Computed values

[r2SCAN] Ca₃IrZn₃ in C2/m, no. 12: real dielectric function ε1(633 nm) = -6.5, ε″(633 nm) = 14
[r2SCAN+rVV10] SrLa₂GeN in P4/mmm, no. 123: real dielectric function ε1(633 nm) = 7.6, ε″(633 nm) = 12
[r2SCAN] WRh₂Zn in P4/mmm, no. 123: real dielectric function ε1(633 nm) = -0.99, ε″(633 nm) = 27
[r2SCAN] Ca₂Au₆Zn₉ in P6/mmm, no. 191: real dielectric function ε1(633 nm) = -15, ε″(633 nm) = 11
[r2SCAN] YAu₂Zn in Pnma, no. 62: real dielectric function ε1(633 nm) = -6.1, ε″(633 nm) = 16
[r2SCAN] SrAl₂H₂ in P3̄m1, no. 164: real dielectric function ε1(633 nm) = 8.4, ε″(633 nm) = 13
[r2SCAN] KBaPb₄ in F4̄3m, no. 216: real dielectric function ε1(633 nm) = -10, ε″(633 nm) = 5.3
[r2SCAN] Y₂IrP in Amm2, no. 38: real dielectric function ε1(633 nm) = 15, ε″(633 nm) = 16
[r2SCAN] Ta₃S₄ in P6₃/m, no. 176: real dielectric function ε1(633 nm) = 6.3, ε″(633 nm) = 12
[r2SCAN] Ra₂LaIrO₆ in Fm3̄m, no. 225: real dielectric function ε1(633 nm) = 5.8, ε″(633 nm) = 0.51
[r2SCAN+rVV10] ZnAlSb2 in I-42d: real dielectric function ε1(633 nm) = 1.4, ε″(633 nm) = 1.8
[r2SCAN] TaNbZn in Cmme, no. 67: real dielectric function ε1(633 nm) = -6.7, ε″(633 nm) = 24